Relaxed structures from a DFT study of an O vacancy near the interface of amorphous SiO2 on β-Ga2O3(010)

They can include metastable forms and reference structures, such as a clean host or a free molecule. Learned potentials proposed many of the starting structures, and made any amorphous part.

A periodic cell (Ga64O175Si40, charge +1, net moment 1 μB), relaxed in r2SCAN:
279
Lattice="12.2476 0 0 -2.7362 11.2917 0 0 0 24.9266" pbc="T T T"
O 1.211 3.07 0.161
O 9.926 2.692 0.447
O 8.74 5.098 0.364
Ga 6.729 5.096 0.542
Ga 9.774 6.695 0.485
O 7.655 10.485 0.54
Ga 0.207 4.512 0.606
Ga 4.098 0.897 0.674
O 6.101 1.325 0.807
O 5.246 4.174 0.766
O 4.583 7.019 0.805
O 8.395 8.036 0.782
O 3.949 9.589 0.79
O 1.102 6.082 0.903
O 2.201 0.636 1.015
O 0.597 8.778 1.004
Ga 5.544 10.35 0.966
Ga -2.175 11.181 0.991
Ga 2.866 6.389 1.225
O -1.516 6.801 2.067
O -0.749 4.114 2.19
Ga 0.395 7.432 2.226
Ga 2.859 9.519 2.212
O -2.241 9.762 2.195
O -0.027 1.159 2.297
Ga 4.443 3.817 2.286
O 6.924 5.89 2.298
Ga 7.071 1.522 2.391
Ga 1.849 1.771 2.438
O 3.755 2.116 2.362
O 7.813 3.215 2.384
Ga 9.728 3.376 2.388
Ga 5.647 7.197 2.412
O 6.317 8.924 2.36
O 1.766 10.948 2.353
O 8.345 0.183 2.48
O 3.137 5.11 2.515
O 2.424 7.683 2.535
Ga 8.257 9.061 2.483
Ga 9.861 6.551 3.715
Ga -1.098 9.927 3.711
Ga 11.211 0.873 3.776
O 9.992 2.239 3.838
O 1.503 2.961 3.84
Ga 0.249 4.292 3.755
Ga 7.223 4.565 3.766
O 9.226 4.804 3.76
O 0.026 8.495 3.798
O 3.937 9.631 3.827
O 2.245 0.394 3.888
Ga 4.272 0.672 3.874
O 6.091 1.302 3.916
O 5.399 3.987 3.877
O 0.843 6.043 3.862
O 4.71 6.915 3.94
O 8.579 7.865 3.863
Ga 5.76 10.205 3.913
O 7.808 10.418 3.87
Ga 2.851 6.315 4.011
O -0.083 1.081 5.35
Ga 1.749 1.694 5.334
O -0.731 4.036 5.298
O -1.476 6.715 5.317
Ga 2.96 9.379 5.349
O -2.072 9.687 5.307
O 8.331 0.064 5.432
Ga 7.109 1.434 5.427
O 3.736 1.964 5.374
O 7.729 3.183 5.364
Ga 9.69 3.429 5.353
Ga 4.365 3.73 5.382
O 7 5.691 5.375
Ga 5.765 7.041 5.441
Ga 0.35 7.342 5.359
O 2.336 7.612 5.436
O 6.333 8.829 5.382
Ga 8.339 9.085 5.379
O 1.702 10.716 5.394
O 3.125 5.091 5.464
O 9.922 2.195 6.832
O 1.518 2.859 6.828
Ga 0.295 4.221 6.807
Ga 9.771 6.486 6.848
O 2.248 0.329 6.893
Ga 4.23 0.587 6.906
Ga 11.159 0.857 6.865
O 6.058 1.165 6.92
O 5.349 3.882 6.94
Ga 7.194 4.46 6.877
O 9.182 4.721 6.851
O 0.885 5.974 6.918
O 8.556 7.867 6.856
O 0.097 8.453 6.928
O 3.942 9.551 6.914
Ga -1.084 9.845 6.859
Ga 5.796 10.118 6.88
O 7.829 10.382 6.891
Ga 2.892 6.258 6.983
O 4.76 6.85 6.968
Ga 1.738 1.637 8.284
Ga 9.686 3.34 8.33
O -0.722 3.956 8.313
Ga 8.332 9.072 8.339
O 8.318 0.039 8.391
O -0.068 0.977 8.404
O 3.727 1.916 8.424
O 7.677 3.077 8.366
O -1.512 6.621 8.424
O 2.337 7.573 8.439
O 6.328 8.816 8.395
Ga 2.926 9.337 8.442
O -2.074 9.626 8.419
Ga 7.03 1.346 8.462
Ga 4.386 3.695 8.514
O 3.18 5.081 8.502
O 6.966 5.599 8.469
Ga 5.797 7.013 8.493
Ga 0.34 7.222 8.451
O 1.663 10.678 8.484
O 1.457 2.795 9.739
O 10.03 2.11 9.849
Ga 0.279 4.193 9.815
O 9.231 4.577 9.769
O 8.498 7.794 9.779
Ga 5.766 10.119 9.809
O 0.922 5.902 9.936
Ga 9.69 6.376 9.919
O 7.79 10.355 9.943
O 2.231 0.206 10.036
Ga 4.179 0.631 9.959
Ga 11.221 0.77 9.963
O 6.034 1.099 10.003
Ga 7.228 4.356 9.951
Ga 2.904 6.303 9.999
O 4.775 7.01 9.997
O 3.902 9.64 9.976
Ga -1.081 9.726 9.97
O 5.38 3.816 10.095
O -0.113 8.21 10.057
Ga 1.816 1.854 11.298
O 3.672 1.878 11.336
O 7.814 3.135 11.29
Ga 9.714 3.274 11.287
O 2.369 7.609 11.34
Ga 8.1 8.777 11.286
O -0.654 3.873 11.396
O 8.228 0.108 11.454
Ga 7.019 1.522 11.523
O 3.645 5.282 11.475
O 7.084 5.778 11.5
O 6.218 9.034 11.463
O 9.86 9.627 11.477
O 0.068 0.914 11.621
Ga 4.181 3.585 11.63
Ga 5.27 6.354 11.629
Ga 3 9.284 11.579
O 9.756 6.117 11.734
Ga 0.572 7.193 11.672
O 1.539 10.418 11.842
O 1.739 3.332 12.394
Si 8.352 6.266 12.545
Si 5.553 10.131 12.498
Si -2.254 10.875 12.493
Si 0.384 4.172 12.712
O -0.111 8.525 12.737
O 9.85 2.316 12.85
O 0.533 5.747 12.791
O 5.922 1.57 12.938
O 8.122 7.829 12.859
O 4.128 9.644 12.973
Si 0.509 9.951 13.046
O -0.762 11.079 13.043
O 5.03 6.635 13.389
O 4.886 3.917 13.492
O 6.597 10.542 13.67
O 8.436 5.318 13.85
O -0.273 3.436 14.005
Si 5.805 2.614 14.127
Si 10.627 2.59 14.211
Si 4.592 5.419 14.329
O 1.116 9.954 14.538
O 7.241 3.123 14.593
Si 7.752 10.874 14.681
O 10.96 1.076 14.882
O 3.058 5.412 14.858
Si 8.36 4.199 15.02
O 9.725 3.387 15.274
O 4.99 2.012 15.358
O 5.634 5.328 15.544
O 1.378 7.454 15.607
Si 1.336 9.071 15.878
O 7.783 9.861 15.884
Si 2.391 6.26 16.09
O 7.998 4.874 16.436
O 7.162 7.324 16.357
O 2.768 9.502 16.492
O 5.288 9.163 16.572
Si 6.702 5.808 16.659
O 3.682 7.034 16.73
Si 6.844 8.829 16.784
Si 4.623 2.101 16.919
O 3.127 1.515 17.045
O 0.229 9.462 16.99
O 1.667 5.237 17.14
Si 3.901 8.585 17.171
O 4.665 3.639 17.428
O 5.63 1.255 17.869
O 6.143 5.617 18.166
O 0.856 1.903 18.33
O 7.144 9.026 18.329
O 10.572 2.18 18.393
O 8.814 11.006 18.404
Si 2.38 1.417 18.474
O 8.019 2.011 18.519
Si 0.073 9.694 18.591
Si 5.283 4.37 18.75
Si 1.117 5.478 18.673
O -0.495 5.391 18.773
O 3.79 8.576 18.789
Si 11.771 1.244 18.919
O 1.622 6.986 18.936
O -0.395 11.184 18.957
Si 6.536 1.757 19.125
O -1.066 8.665 19.064
Si 9.294 2.687 19.244
Si 7.927 9.996 19.332
O 9.409 4.292 19.375
O 1.44 9.483 19.43
O 3.155 2.363 19.522
O 6.104 3.256 19.588
Si 2.423 8.21 19.604
O 1.637 4.467 19.836
O 4.131 4.846 19.768
Si 10.577 5.289 19.888
O 9.855 6.704 20.108
O 6.419 0.716 20.348
Si 3.022 3.775 20.323
Si 10.207 8.258 20.267
O 8.835 9.076 20.264
O 6.935 10.831 20.293
O 11.693 1.143 20.551
O 9.301 2.104 20.757
O 2.69 7.806 21.127
Si 10.194 0.821 21.18
O -0.996 4.878 21.32
O -1.361 8.611 21.686
Si 5.744 0.382 21.795
O 4.23 0.933 21.812
O 3.231 3.411 21.883
O 3.219 10.105 22.127
Si 2.861 8.582 22.532
O 10.088 0.532 22.718
Si 3.439 2.005 22.766
O -0.238 2.877 22.847
Si 11.105 4.212 22.769
O 6.551 1.21 22.925
O 9.525 3.814 22.949
O 1.917 1.44 22.969
Si -1.872 8.7 23.202
O 4.081 7.749 23.255
O 1.511 8.438 23.416
O 8.821 9.271 23.359
O 10.337 7.239 23.831
Si 0.766 2.095 23.853
O -0.881 9.683 24.021
O 6.385 6.278 24.071
O 4.08 2.202 24.205
O -0.868 4.993 24.164
Si 5.288 7.427 24.247
O 6.214 8.816 24.329
Si 7.006 1.546 24.395
O 7.491 3.121 24.389
Si 9.001 3.701 24.448
O 1.536 10.78 24.447
O -0.152 0.862 24.49
Ga 10.198 0.921 24.455
Si 0.714 9.431 24.474
Si 7.809 9.083 24.579
O 8.328 0.614 24.746

A periodic cell (Ga64O175Si40), relaxed in r2SCAN:
279
Lattice="12.2476 0 0 -2.7362 11.2917 0 0 0 24.9266" pbc="T T T"
O 1.215 3.079 0.16
O 8.739 5.113 0.352
O 9.927 2.706 0.454
Ga 6.732 5.113 0.539
Ga 9.783 6.716 0.479
Ga 0.216 4.524 0.604
O 7.632 10.494 0.559
Ga 4.099 0.891 0.689
O 6.101 1.332 0.821
O 5.251 4.183 0.752
O 4.59 7.032 0.802
O 8.396 8.048 0.792
O 3.97 9.607 0.822
O 1.112 6.093 0.902
O 2.2 0.639 1.029
O 0.475 8.774 0.992
Ga 5.564 10.367 0.998
Ga -2.183 11.202 1.026
Ga 2.872 6.409 1.224
O -1.517 6.8 2.068
O -0.726 4.12 2.194
Ga 0.395 7.442 2.229
O -2.242 9.77 2.205
O -0.013 1.177 2.326
Ga 4.452 3.825 2.274
O 6.932 5.9 2.292
Ga 2.906 9.541 2.261
Ga 7.084 1.536 2.403
O 3.772 2.12 2.353
O 7.83 3.226 2.378
Ga 9.748 3.388 2.398
Ga 5.658 7.208 2.412
O 6.329 8.933 2.378
O 1.771 10.94 2.377
O 8.357 0.197 2.508
Ga 1.872 1.769 2.467
O 3.155 5.131 2.511
O 2.424 7.712 2.519
Ga 8.264 9.065 2.508
Ga 9.877 6.562 3.73
Ga -1.083 9.932 3.712
Ga 11.228 0.886 3.808
O 10.013 2.257 3.849
Ga 0.277 4.299 3.76
Ga 7.239 4.571 3.767
O 9.246 4.815 3.754
O 0.034 8.497 3.802
O 2.267 0.397 3.898
Ga 4.296 0.671 3.902
O 6.114 1.306 3.93
O 1.535 2.972 3.854
O 5.413 3.994 3.859
O 0.864 6.055 3.858
O 4.723 6.932 3.94
O 8.592 7.872 3.883
O 3.965 9.641 3.868
O 7.822 10.432 3.884
Ga 2.868 6.33 4.014
Ga 5.787 10.222 3.953
O 7.751 3.198 5.348
O -0.693 4.049 5.307
O -1.456 6.727 5.328
O -2.056 9.697 5.302
O -0.052 1.095 5.367
Ga 7.136 1.449 5.445
Ga 1.782 1.699 5.364
O 3.763 1.972 5.364
Ga 9.718 3.455 5.361
Ga 4.379 3.74 5.368
O 7.013 5.703 5.359
Ga 5.785 7.058 5.444
Ga 0.372 7.349 5.368
O 2.363 7.626 5.435
O 6.358 8.843 5.4
Ga 8.357 9.094 5.412
Ga 2.995 9.39 5.402
O 1.736 10.724 5.418
O 8.357 0.078 5.466
O 3.144 5.107 5.458
O 9.955 2.213 6.828
Ga 0.341 4.229 6.819
O 9.208 4.743 6.826
Ga -1.056 9.856 6.846
O 2.286 0.335 6.891
Ga 4.271 0.588 6.941
Ga 11.196 0.875 6.891
O 6.093 1.173 6.934
O 1.563 2.864 6.85
O 5.362 3.901 6.918
Ga 7.212 4.472 6.866
O 0.915 5.995 6.922
Ga 9.803 6.505 6.876
O 8.582 7.883 6.886
O 0.131 8.47 6.918
Ga 5.832 10.145 6.938
O 7.857 10.403 6.9
Ga 2.922 6.281 6.986
O 4.783 6.877 6.969
O 3.985 9.563 6.958
Ga 1.789 1.621 8.326
O 7.683 3.096 8.322
Ga 9.719 3.349 8.325
O -0.676 3.985 8.322
O 8.348 0.061 8.441
O -0.039 1.023 8.421
O 3.78 1.917 8.412
O 6.963 5.627 8.438
O 2.387 7.598 8.449
O 6.367 8.846 8.435
Ga 8.367 9.105 8.384
O -2.037 9.643 8.395
Ga 7.055 1.364 8.488
Ga 4.384 3.705 8.486
O 3.196 5.105 8.49
O -1.474 6.65 8.451
Ga 5.819 7.056 8.501
Ga 0.382 7.257 8.461
Ga 3.005 9.355 8.52
O 1.741 10.691 8.511
O 1.551 2.832 9.749
O 9.215 4.624 9.661
Ga 0.349 4.206 9.818
O 8.538 7.809 9.821
O 10.041 2.186 9.866
Ga 7.2 4.381 9.897
Ga 9.7 6.382 9.937
Ga -1.015 9.749 9.931
Ga 5.841 10.183 9.916
O 7.839 10.408 9.918
O 2.3 0.237 9.968
Ga 4.24 0.636 9.994
Ga 11.236 0.844 9.986
O 6.093 1.114 10.046
O 0.973 5.93 9.962
Ga 2.94 6.331 9.999
O 4.798 7.036 10.007
O -0.005 8.259 10.033
O 5.366 3.825 10.06
O 3.986 9.665 10.05
O 7.799 3.212 11.223
Ga 1.843 1.856 11.321
Ga 9.71 3.471 11.264
Ga 8.203 8.819 11.349
O 3.704 1.875 11.361
O -0.602 3.867 11.369
O 2.459 7.641 11.388
O -2.285 9.645 11.351
O 8.352 0.193 11.536
O 3.653 5.279 11.468
O 7.029 5.788 11.473
O 0.132 0.932 11.557
Ga 7.114 1.575 11.554
Ga 4.21 3.585 11.621
O 6.355 9.157 11.585
O 9.684 5.842 11.738
Ga 5.246 6.37 11.651
Ga 0.665 7.18 11.694
Ga 3.124 9.32 11.686
O 1.61 10.414 11.876
O 1.756 3.321 12.434
Si -2.254 10.859 12.435
Si 8.294 6.192 12.536
Si 0.38 4.133 12.732
O -0.082 8.508 12.704
Si 5.742 10.273 12.691
O 9.695 2.54 12.826
O 0.533 5.718 12.809
O 8.242 7.757 12.825
O 5.987 1.622 12.948
O 4.269 9.748 13.049
Si 0.506 9.952 13.017
O -0.741 11.077 12.954
O 4.985 6.646 13.408
O 4.891 3.929 13.506
O 8.825 10.497 13.454
O 8.238 5.315 13.875
O -0.324 3.344 13.974
Si 5.8 2.623 14.161
Si 10.486 2.625 14.206
Si 4.547 5.421 14.338
Si 7.469 10.863 14.321
O 1.049 9.929 14.54
O 10.474 1.097 14.8
O 7.196 3.11 14.757
O 2.999 5.393 14.838
Si 8.295 4.247 15.086
O 4.921 1.987 15.336
O 9.72 3.556 15.287
O 5.553 5.344 15.581
O 1.265 7.4 15.577
O 7.401 9.894 15.607
Si 1.191 9.016 15.866
Si 2.286 6.213 16.064
O 7.025 7.387 16.382
O 7.937 4.962 16.485
O 5.06 9.132 16.5
Si 6.641 8.923 16.647
O 2.571 9.449 16.575
Si 6.616 5.867 16.683
O 3.539 6.987 16.758
Si 4.584 2.067 16.904
O 3.1 1.458 17.047
O 0.051 9.384 16.954
O 1.57 5.177 17.11
Si 3.744 8.54 17.187
O 4.608 3.604 17.422
O 5.608 1.236 17.852
O 6.046 5.628 18.185
O 6.937 9.231 18.183
O 0.835 1.879 18.335
O 10.549 2.142 18.419
O 8.823 10.972 18.431
Si 2.349 1.358 18.47
O 7.995 1.965 18.538
Si -0.057 9.62 18.557
Si 5.224 4.348 18.738
Si 1.054 5.392 18.656
O -0.557 5.328 18.763
O 3.688 8.531 18.811
Si 11.758 1.211 18.932
O -0.462 11.125 18.943
O 1.569 6.881 18.972
O -1.216 8.615 19.023
Si 6.5 1.739 19.115
Si 9.266 2.639 19.263
Si 7.827 9.984 19.262
O 9.361 4.242 19.397
O 1.3 9.376 19.407
O 3.136 2.283 19.532
O 6.072 3.243 19.564
Si 2.324 8.143 19.614
O 1.578 4.359 19.802
O 4.066 4.791 19.767
Si 10.538 5.232 19.897
O 8.629 8.902 20.122
O 9.805 6.629 20.153
Si 10.061 8.204 20.224
O 6.376 0.708 20.35
Si 2.973 3.704 20.311
O 6.919 10.821 20.306
O 11.687 1.125 20.568
O 9.283 2.075 20.784
O 2.612 7.785 21.147
Si 10.191 0.797 21.194
O -0.995 4.832 21.313
O -1.519 8.655 21.622
Si 5.726 0.366 21.803
O 4.209 0.902 21.835
O 3.186 3.369 21.88
O 3.2 10.087 22.125
Si 2.838 8.567 22.537
O 10.089 0.509 22.735
Si 3.417 1.979 22.778
Si 11.105 4.2 22.775
O 6.538 1.188 22.937
O -0.251 2.857 22.866
O 1.9 1.41 22.997
O 9.524 3.815 22.958
O 4.077 7.745 23.245
Si -1.909 8.722 23.171
O 8.795 9.298 23.374
O 1.511 8.421 23.453
O 10.323 7.262 23.813
Si 0.759 2.088 23.873
O -0.875 9.7 23.937
O 6.382 6.283 24.06
O 4.072 2.189 24.209
O -0.852 5.006 24.152
Si 5.286 7.432 24.24
O 6.208 8.819 24.331
Si 6.999 1.546 24.403
O 7.487 3.12 24.384
O -0.164 0.866 24.523
Ga 10.19 0.93 24.463
Si 8.994 3.707 24.455
Si 0.684 9.426 24.476
O 1.532 10.761 24.478
Si 7.795 9.094 24.597
O 8.325 0.626 24.763

A periodic cell (Ga64O175Si40, charge +1, net moment 1 μB), relaxed in r2SCAN:
279
Lattice="12.2476 0 0 -2.7362 11.2917 0 0 0 24.9266" pbc="T T T"
O 1.215 3.074 0.192
O 8.716 5.098 0.343
O 9.915 2.699 0.457
Ga 6.722 5.131 0.51
Ga 9.788 6.68 0.452
Ga 0.203 4.523 0.604
O 7.685 10.488 0.551
Ga 4.1 0.922 0.655
O 5.249 4.195 0.726
O 6.097 1.319 0.809
O 4.583 7.029 0.792
O 8.394 8.028 0.765
O 3.937 9.586 0.804
O 1.101 6.095 0.891
Ga -2.167 11.158 0.949
O 2.204 0.625 0.984
O 0.552 8.802 1.026
Ga 5.535 10.339 0.977
Ga 2.866 6.403 1.208
O -1.519 6.793 2.051
Ga 4.444 3.82 2.241
O -0.757 4.115 2.178
Ga 0.391 7.43 2.216
Ga 2.86 9.522 2.233
O -2.241 9.751 2.173
O -0.024 1.14 2.265
O 3.752 2.123 2.314
O 6.921 5.897 2.278
Ga 7.057 1.511 2.402
Ga 1.843 1.786 2.373
O 7.805 3.202 2.378
Ga 9.721 3.367 2.374
Ga 5.645 7.202 2.398
O 6.316 8.927 2.355
O 1.764 10.944 2.371
O 8.333 0.173 2.495
O 3.146 5.119 2.492
O 2.421 7.685 2.527
Ga 8.258 9.055 2.467
Ga 11.22 0.861 3.747
Ga 0.25 4.29 3.725
Ga 7.22 4.562 3.728
O 9.219 4.794 3.741
Ga 9.859 6.541 3.699
Ga -1.093 9.922 3.668
O 9.994 2.222 3.815
O 1.505 2.961 3.79
O 5.403 3.976 3.834
O 8.575 7.855 3.849
O 0.031 8.491 3.792
O 3.938 9.625 3.848
O 2.251 0.387 3.853
Ga 4.268 0.654 3.892
O 6.083 1.289 3.934
O 0.851 6.036 3.854
O 4.719 6.918 3.931
Ga 5.76 10.204 3.927
O 7.808 10.41 3.868
Ga 2.863 6.314 3.994
O -0.063 1.072 5.317
Ga 1.764 1.689 5.264
O 3.733 1.957 5.343
Ga 9.682 3.401 5.328
Ga 4.378 3.713 5.341
O -0.746 4.029 5.255
O 7.001 5.671 5.346
O -1.472 6.708 5.304
Ga 0.36 7.338 5.337
O -2.067 9.674 5.267
O 7.73 3.153 5.358
O 3.154 5.088 5.439
Ga 5.784 7.035 5.426
O 2.348 7.598 5.43
O 6.335 8.827 5.387
Ga 8.342 9.071 5.367
Ga 2.964 9.368 5.37
O 1.695 10.698 5.433
O 8.316 0.053 5.457
Ga 7.086 1.416 5.455
O 1.531 2.899 6.731
Ga 11.197 0.831 6.839
O 9.955 2.164 6.804
Ga 0.272 4.222 6.752
Ga 7.203 4.441 6.843
O 9.186 4.697 6.821
Ga 9.768 6.467 6.831
O 8.536 7.836 6.84
Ga -1.044 9.834 6.786
O 2.254 0.32 6.875
O 5.369 3.839 6.901
O 0.909 5.946 6.895
O 0.118 8.428 6.925
O 3.942 9.54 6.941
Ga 5.794 10.115 6.904
O 7.828 10.374 6.885
Ga 4.218 0.544 6.971
O 6.038 1.128 6.958
Ga 2.941 6.233 6.967
O 4.791 6.844 6.961
Ga 1.752 1.748 8.174
O 7.7 3.024 8.335
Ga 9.686 3.292 8.298
O -0.734 3.947 8.258
Ga 8.305 9.05 8.324
O -2.098 9.6 8.298
O 8.316 0.021 8.432
O 0.014 0.977 8.36
O 3.674 1.858 8.413
O 7 5.589 8.444
O -1.499 6.604 8.406
Ga 0.416 7.117 8.41
O 2.377 7.518 8.427
O 6.35 8.795 8.426
Ga 7.005 1.31 8.504
Ga 4.405 3.607 8.471
O 3.248 5.03 8.459
Ga 5.806 6.987 8.499
Ga 2.944 9.287 8.474
O 1.645 10.616 8.577
O 1.446 2.858 9.667
O 9.248 4.543 9.717
O 10.105 2.11 9.835
Ga 0.206 4.209 9.778
O 8.624 7.854 9.82
Ga -1.216 9.308 9.824
Ga 11.31 0.786 9.931
Ga 7.281 4.321 9.896
O 1.023 5.812 9.923
Ga 9.686 6.33 9.903
Ga 5.821 10.12 9.863
O 7.85 10.386 9.926
O 5.488 3.673 9.987
Ga 2.971 6.152 10.009
O 4.799 6.95 10.012
O -0.048 8.013 10.04
O 3.965 9.579 9.982
O 6.016 1.031 10.054
Ga 4.202 0.379 10.183
O -0.499 10.99 10.36
O 3.528 1.85 11.236
O 7.859 3.098 11.242
Ga 9.74 3.238 11.3
Ga 1.769 2.305 11.367
O -0.658 3.89 11.395
O 3.798 5.047 11.404
O 2.459 7.496 11.353
Ga 8.186 8.831 11.369
O -2.3 9.616 11.423
O 8.207 0.103 11.539
O 0.306 0.995 11.468
Ga 7.05 1.512 11.529
O 7.084 5.707 11.485
O 6.31 9.099 11.495
Ga 4.523 3.372 11.611
Ga 5.281 6.255 11.641
Ga 3.149 9.156 11.599
O 9.743 6.023 11.709
Ga 0.646 7.198 11.685
Si -1.481 10.977 11.721
O 1.781 10.47 11.851
O 1.69 3.609 12.538
Si 8.352 6.207 12.531
Si 5.625 10.132 12.607
O 5.707 2.03 12.69
O 0.078 8.633 12.66
O 9.852 2.282 12.848
Si 0.247 4.297 12.791
O 8.146 7.764 12.847
O 0.309 5.874 12.857
O 4.195 9.575 13.015
O -0.552 11.137 13.008
Si 0.692 10.029 13.067
O 4.935 6.701 13.34
O 4.802 4.048 13.644
O 8.413 5.263 13.835
O 6.582 10.559 13.798
O -0.398 3.512 14.037
Si 5.705 2.755 14.16
Si 10.588 2.518 14.254
Si 4.53 5.553 14.38
O 7.186 3.102 14.592
O 1.258 10.006 14.565
Si 7.949 10.779 14.663
O 10.961 1.07 14.912
O 2.994 5.533 14.891
Si 8.325 4.17 15.03
O 4.965 1.938 15.311
O 9.648 3.321 15.295
O 5.601 5.537 15.57
O 1.33 7.518 15.666
Si 1.353 9.132 15.933
O 7.718 9.945 16.022
Si 2.32 6.311 16.156
O 7.943 4.871 16.422
O 7.256 7.375 16.478
O 5.264 9.086 16.643
O 2.765 9.521 16.603
Si 6.713 5.881 16.689
Si 4.604 2.08 16.889
O 3.599 7.032 16.855
Si 6.844 8.881 16.866
O 3.097 1.531 17.029
O 0.211 9.556 16.993
O 1.585 5.252 17.159
Si 3.883 8.575 17.274
O 4.692 3.635 17.35
O 5.603 1.242 17.851
O 6.135 5.621 18.181
O 0.815 1.934 18.318
O 10.532 2.241 18.409
O 7.064 9.066 18.436
Si 2.338 1.446 18.456
O 7.976 2.055 18.513
O 8.77 11.048 18.465
Si 0.034 9.737 18.599
Si 5.251 4.372 18.706
Si 1.053 5.494 18.697
O -0.556 5.406 18.793
Si 11.727 1.296 18.931
O 3.75 8.579 18.892
O 1.55 7.005 18.957
O -1.117 8.707 19.044
O -0.427 11.226 18.975
Si 6.499 1.762 19.111
Si 9.243 2.734 19.248
O 9.345 4.34 19.402
Si 7.885 10.04 19.393
O 3.12 2.395 19.493
O 1.383 9.496 19.461
O 6.025 3.247 19.577
Si 2.354 8.213 19.648
O 4.077 4.864 19.693
O 1.587 4.486 19.858
Si 10.521 5.329 19.911
O 9.819 6.753 20.132
O 6.403 0.717 20.335
Si 2.991 3.8 20.299
Si 10.181 8.307 20.271
O 8.818 9.133 20.318
O 6.908 10.88 20.365
O 11.652 1.238 20.569
O 9.237 2.152 20.761
Si 10.161 0.897 21.202
O 2.589 7.775 21.169
O -1.034 4.929 21.341
O -1.35 8.658 21.68
Si 5.728 0.378 21.779
O 4.224 0.956 21.798
O 3.234 3.438 21.858
O 3.162 10.093 22.099
Si 2.814 8.582 22.545
O 10.067 0.636 22.744
Si 3.44 2.036 22.744
Si 11.092 4.252 22.784
O 6.55 1.161 22.931
O -0.207 2.95 22.868
O 1.919 1.474 22.963
O 9.525 3.817 22.955
Si -1.882 8.729 23.188
O 4.063 7.778 23.255
O 8.808 9.293 23.348
O 1.484 8.438 23.461
O 10.327 7.262 23.802
Si 0.772 2.119 23.857
O 6.38 6.316 24.044
O -0.908 9.71 24.04
O 4.086 2.222 24.184
O -0.907 5.024 24.199
Si 5.277 7.457 24.235
O 6.205 8.847 24.341
Si 7.007 1.522 24.394
O 7.486 3.095 24.37
Si 8.983 3.692 24.444
O -0.148 0.883 24.476
Ga 10.201 0.93 24.488
Si 0.69 9.449 24.497
O 1.531 10.786 24.454
Si 7.81 9.09 24.577
O 8.33 0.6 24.771
